Computed values

crystal & symmetry & system & method & remark & result & experimental value \\
\hline
Ag & - & (0001)-oriented film, about 12 Å thick, with Au for the outermost Ag & PBE & doubtful & WF 4.94 eV & - \\
ordered In$_{0.5}$Ga$_{0.25}$Al$_{0.25}$Sb$_{0.75}$As$_{0.25}$ & Cm & - & PBE & - & atomic volume 31.5 A^3/atom & - \\
Al$_{4}$GaInP$_{6}$ & P3m1 & - & PET-OMat-S+D3(BJ) (machine-learned potential) & - & Hill-averaged shear modulus G$_{H}$ 43.32 GPa; Young's modulus (Voigt–Reuss–Hill average) 110.5 GPa; stiffness matrix element C11 147.2 GPa; stiffness matrix element C12 52.93 GPa; stiffness matrix element C13 43.63 GPa; stiffness matrix element C33 162.6 GPa & - \\
Cd$_{2}$MgC$_{3}$N$_{6}$ & C2/m & (0 1 0) slab, 15.5 Å film & PBEsol & - & ionisation energy 4.95 eV & - \\
Al$_{5}$In$_{2}$ & C2/m & (1 0 0) slab, 8.9 Å film & LDA & doubtful & density of states within about 0.2 eV of the Fermi energy 0.423 states/eV per atom & - \\
SnAgTeSe & R3m & - & MACE-MPA-0 (machine-learned potential) & - & bulk modulus K 48 GPa & - \\
Ga$_{3}$PO$_{7}$ & R3m & neutral vacancy on the Ga sublattice, 33-atom cell & PBE & - & total magnetic moment per cell 3 μ_B; largest local spin magnetic moment μ$_{spin}$ 0.385 μ_B & - \\
ordered Mg$_{0.5}$Hg$_{0.5}$S & P4/mmm & (1 1 0) slab, 16.3 Å film & PBE & - & density of states within about 0.2 eV of the Fermi energy 0.201 states/eV per atom & - \\
Bi$_{2}$CuAgLi$_{4}$ & R3m & - & PBE & doubtful & density of states within about 0.4 eV of the Fermi energy 0.107 states/eV per atom & - \\
defect chalcopyrite HgGa2S4 & I-4 & In substituting for Hg, 1 in 5 & SevenNet-l3i5 (machine-learned potential) & - & substitutional energy -0.76 eV & - \\
Tl$_{3}$Gd & Pm$\bar{3}$m & (1 1 1) slab, 5.5 Å film & PBEsol & - & net magnetic moment μ 1.90 μB per atom & - \\
C & Fd$\bar{3}$m & - & RPBE & - & calculated E$_{g}$ 4.29 eV & band gap 5.5 eV (diamond, 300 K) \\
ZrSrO$_{3}$ & Imma & - & MACE-MPA-0+D3(BJ) (machine-learned potential) & - & formation energy per atom -3.49 eV/atom & ZrSrO3 (Pnma): formation enthalpy -1778.2 kJ/mol, or -3.686 eV/atom (298 K) \\
SnTiS$_{4}$ & Imma & (1 1 0) slab, 10.2 Å film & HSE06 & - & electron affinity (EA) 5.17 eV & - \\
AlNbN$_{2}$ & P$\bar{3}$m1 & (11$\bar{2}$0) slab, 4.3 Å film & PBEsol & - & calculated E$_{g}$ 0.00 eV & - \\
NiMoP2 & P63/mmc & neutral P vacancy, 32-atom cell, from the pure elements & r2SCAN & - & ΔE$_{f}$ 2.30 eV & - \\